Calculated properties

- GeSi2N4 (Cc), neutral N vacancy (site 3 of 4), 28-atom cell: PBEsol cell spin magnetic moment 1 μ_B, largest local spin magnetic moment μ_spin 0.196 μ_B
- F8SnTi (No. 65), point defect Bi_Ti, 1 of 4 replaced: LDA cell spin magnetic moment 1 μ_B, largest local spin magnetic moment μ_spin 0.291 μ_B
- 2H-S2Sn (No. 164), point defect Sb_Sn, biaxial ε∥ = -1.2% on (0001), doping level 1/9: PBE (remark: doubtful) cell spin magnetic moment 0.307 μ_B, largest local spin magnetic moment μ_spin 0.042 μ_B
- AlGa2N3 (No. 119), point defect S_N (next to 4 Ga), 1 of 15 replaced: PBEsol (remark: doubtful: the moment doesn't fit the electron count, so bands are partly filled on this k-mesh) cell spin magnetic moment 0.713 μ_B, largest local spin magnetic moment μ_spin 0.019 μ_B
- AlAs3Ga2 (No. 156), point defect V_Al[0], 54 atoms/cell: PBE (remark: doubtful) cell spin magnetic moment 0.500 μ_B, largest local spin magnetic moment μ_spin 0.047 μ_B
- CdGa2O4 spinel, point defect V_Cd[0], 28 atoms/cell: PBE cell spin magnetic moment 2 μ_B, largest local spin magnetic moment μ_spin 0.431 μ_B
- 21R-CSi (No. 160), point defect N_C (site 4 of 7), 14.3% N-doped: PBEsol (remark: doubtful) cell spin magnetic moment 0.195 μ_B, largest local spin magnetic moment μ_spin 0.021 μ_B
- NbO5V (No. 8), point defect Sn_Nb, 1 of 4 replaced: PBEsol (remark: doubtful) cell spin magnetic moment 0.334 μ_B, largest local spin magnetic moment μ_spin 0.050 μ_B
- cubic O3Sc2 (No. 206), point defect V_Sc[0] (site 1 of 2), 40 atoms/cell: PBE cell spin magnetic moment 3 μ_B, largest local spin magnetic moment μ_spin 0.469 μ_B
- zinc-blende GaP, point defect V_P[0], 32 atoms/cell: LDA (remark: doubtful) cell spin magnetic moment 0.000 μ_B, largest local spin magnetic moment μ_spin 0.000 μ_B
- MgCd2ZnS4 (P3m1), neutral Zn vacancy, 32-atom cell: r2SCAN cell spin magnetic moment 1.999 μ_B, largest local spin magnetic moment μ_spin 0.360 μ_B
- Ge3Si (No. 115), point defect V_Si[0], 32 atoms/cell: r2SCAN (remark: doubtful: the moment doesn't fit the electron count, so bands are partly filled on this k-mesh) cell spin magnetic moment 0.665 μ_B, largest local spin magnetic moment μ_spin 0.038 μ_B
- ReSTe (No. 119), point defect V_S[0], 24 atoms/cell: PBE (remark: doubtful) cell spin magnetic moment 0.308 μ_B, largest local spin magnetic moment μ_spin 0.250 μ_B
- CoGeMgO4 (No. 74), point defect Sn_Ge, 1 of 4 replaced: PBEsol cell spin magnetic moment 0.000 μ_B, largest local spin magnetic moment μ_spin 2.316 μ_B
- rutile MgF2 (P42/mnm), O substituting for F, under +1.5% of biaxial strain in the (001) plane, 1 in 16: PBE cell spin magnetic moment 1 μ_B, largest local spin magnetic moment μ_spin 0.722 μ_B
- Mo3Te8W (No. 44), point defect Mo_i[0], 24 atoms/cell: rev-vdW-DF2 cell spin magnetic moment 0.006 μ_B, largest local spin magnetic moment μ_spin 0.001 μ_B
- MgCd2STe2 (I-4m2), neutral Te-on-Cd antisite, 30-atom cell: r2SCAN cell spin magnetic moment 2 μ_B, largest local spin magnetic moment μ_spin 0.514 μ_B
- wurtzite GaN (No. 186), point defect N_i[0], 36 atoms/cell: PBEsol cell spin magnetic moment 1 μ_B, largest local spin magnetic moment μ_spin 0.264 μ_B
- AlGa2InO6 (No. 146), point defect Pb_Al, 1 of 4 replaced: PBEsol cell spin magnetic moment 0.925 μ_B, largest local spin magnetic moment μ_spin 0.228 μ_B
- willemite-II N4Si3, point defect Se_N, 1 of 16 replaced: PBE (remark: doubtful) cell spin magnetic moment 0.125 μ_B, largest local spin magnetic moment μ_spin 0.005 μ_B
- O8ScTa2Y (No. 3), point defect F_O (next to 2 Ta and 1 Y), 6.25% F-doped: PBE cell spin magnetic moment 1 μ_B, largest local spin magnetic moment μ_spin 0.167 μ_B
- CdF3H5Mg3 (No. 38), point defect V_H[0] (site 2 of 2), 24 atoms/cell: LDA (remark: doubtful: the moment doesn't fit the electron count, so bands are partly filled on this k-mesh) cell spin magnetic moment 0.719 μ_B, largest local spin magnetic moment μ_spin 0.084 μ_B
- Y2TaNbO8 (C2), neutral Y vacancy (site 1 of 2), 24-atom cell: PBE (remark: doubtful: the cell isn't fully relaxed) cell spin magnetic moment 2.998 μ_B, largest local spin magnetic moment μ_spin 0.454 μ_B
- ferroelectric LiO3Ta (No. 161), point defect Hf_Ta, 25% Hf-doped: PBE cell spin magnetic moment 0.997 μ_B, largest local spin magnetic moment μ_spin 0.182 μ_B
- Mg2N4SiSn (No. 82), point defect V_Mg[0] (site 2 of 2), 32 atoms/cell: LDA cell spin magnetic moment 2 μ_B, largest local spin magnetic moment μ_spin 0.295 μ_B
- Cs2S3 (No. 9), point defect P_S (4-fold site), 1 of 18 replaced: PBEsol cell spin magnetic moment 1 μ_B, largest local spin magnetic moment μ_spin 0.228 μ_B
- Cd2Te3Zn (No. 156), point defect Li_Zn, 1 of 4 replaced: PBE (remark: doubtful) cell spin magnetic moment 0.160 μ_B, largest local spin magnetic moment μ_spin 0.011 μ_B
- H4Mg3O5 (No. 164), point defect V_H[0] (site 2 of 2), 48 atoms/cell: PBEsol+D3 (remark: doubtful: the moment doesn't fit the electron count, so bands are partly filled on this k-mesh) cell spin magnetic moment 0.757 μ_B, largest local spin magnetic moment μ_spin 0.499 μ_B
- MoS2Se2W (No. 6), point defect Sb_Se (site 1 of 4), 1 of 8 replaced: optB88-vdW (remark: doubtful) cell spin magnetic moment 0.009 μ_B, largest local spin magnetic moment μ_spin 0.002 μ_B
- CdZnIn4O8 (I-4m2), N substituting for O (next to 3 In and 1 Zn), 1 in 16: PBEsol+D3(BJ) cell spin magnetic moment 1 μ_B, largest local spin magnetic moment μ_spin 0.413 μ_B
- CoNiB (Fmmm), neutral B vacancy, under -2.4% of biaxial strain in the (100) plane ({001} on the underlying tetragonal axes), 24-atom cell: PBEsol (remark: doubtful) cell spin magnetic moment 6.861 μ_B
- N3Sc2Y (No. 12), point defect Ba_Y, 1 of 5 replaced: PBEsol (remark: doubtful: the moment doesn't fit the electron count, so bands are partly filled on this k-mesh) cell spin magnetic moment 0.777 μ_B, largest local spin magnetic moment μ_spin 0.179 μ_B